Formula  Space group  Case  Method  Remark  Result
AuMg2Sr  #63  K_Sr, on 1 of 8 sublattice sites  PBEsol  -  substitution energy 1.18 eV
BiCuBa  #187  -  HISS  doubtful  computed direct gap E_g,dir 0.988 eV
CsAcS2  R-3m  -  PBEsol  -  average volume per atom 33.8 Å3/atom
Ni4Pt  #87  (110) slab, d_slab = 4.0 Å  MACE-MPA-0 (machine-learned potential)  -  surface formation energy 2.29 J m⁻²